diamond cubic Si (space group Fd-3m), Mg on Si's site, charge 0, spin 1, about C3v symmetry, nucleus: Si with 3 Si at 2.33 Å and 1 Mg at 2.49 Å, 4.18 Å from the atom with the most spin
functional: DD-PBE0 on HSE06 geometries
Voronoi spin population of the atom: 0.011 electrons

β-silicon nitride (space group #176), Ti substitutional on Si, charge -2, spin 1, about Cs symmetry, nucleus: Si with 4 N at 1.64 to 1.77 Å, 2.97 Å from the atom with the most spin, mean of 2 alike
functional: HSE06 hybrid DFT
Voronoi spin population of the atom: 0.046 electrons
atomic s spin population ρs (PAW sphere): 0.002 electrons
PAW-sphere p spin population of the atom: 0.006 electrons
d-projected spin magnetization within the atom's PAW sphere: 0.010 electrons

4H-SiC (space group P63mc), P on C's site next to interstitial H, 4H polytype, charge +1, spin 1/2, on the hexagonal site of C, about Cs symmetry, nucleus: Si with 4 C at 1.87 to 1.89 Å, 4.08 Å from the atom with the most spin, mean of 2 alike
functional: r²SCAN on HSE06 geometries
remark: this charge is never the stable one
Voronoi spin population of the atom: 0.009 electrons

wurtzite gallium(III) nitride (space group #186), Mn substitutional on Ga, charge +2, spin 1, about C3v symmetry, nucleus: Mn with 4 N at 1.81 Å, part of the defect and with the most spin
functional: r²SCAN on HSE06 geometries
Voronoi spin population of the atom: 1.989 electrons